When La3YO6 [P3m1] (-3% uniaxial strain along [1-100]) is calculated with GGA-PBE (remark: doubtful), the electron effective mass m* is 1.61 m₀.

When PbGeSi4N8 [R3m] is calculated with LDA, the electron effective mass m* is 0.33 m₀.

We ran GGA-PBE on monoclinic Ga<sub>5</sub>AlN<sub>6</sub> [#8] (-1.2% biaxial strain in the (001) plane) and found that its electron effective mass m* is 0.19 m₀.

We ran r²SCAN+D3(BJ) on rhombohedral Li<sub>4</sub>AgCl<sub>5</sub> [#166] (+2% uniaxial strain along [11-20]) and found that its electron effective mass m* is 0.76 m₀.

When cubic CsRbTeI<sub>6</sub> [#216] is calculated with GGA-PBEsol, the electron effective mass m* is 0.23 m₀.

When orthorhombic SiC<sub>3</sub> [#44] (+3% uniaxial strain along [100]) is calculated with GFN1-xTB (tight binding), the electron effective mass m* is 0.72 m₀.

When cubic Rb<sub>2</sub>NaAlF<sub>6</sub> [#225] (on the lattice of K2NaAlF6) is calculated with mBJ, the electron effective mass m* is 0.56 m₀.

We ran GGA-PBE on monoclinic ordered Ge<sub>0.5</sub>Si<sub>2.5</sub>N<sub>4</sub> [#6] (-2% uniaxial strain along [100]) and found that its electron effective mass m* is 0.46 m₀.

We ran GGA-PBEsol on monoclinic NaOH [P21/m] (+2.25% biaxial strain in the (010) plane, other dimensions held) and found that its electron effective mass m* is 0.47 m₀.

When tetragonal ScSi<sub>2</sub>NbO<sub>8</sub> [#119] (-1.2% biaxial strain in the (110) plane) is calculated with GGA-PBEsol, the electron effective mass m* is 1.72 m₀.

When cubic ordered Ba<sub>0.5</sub>Sr<sub>0.5</sub>TiO<sub>3</sub> [#225] (+1.2% biaxial strain in the (001) plane) is calculated with GGA-PBEsol, the electron effective mass m* is 0.57 m₀.

When trigonal ordered ZnSe<sub>0.5</sub>Te<sub>0.5</sub> [#156] is calculated with PBE+D3(BJ), the electron effective mass m* is 0.10 m₀.